{"compound": "SnPtGe", "space_group": "F-43m", "method": "AM05", "lowest optical phonon at the zone centre (negative if imaginary) [cm⁻¹]": 140.0}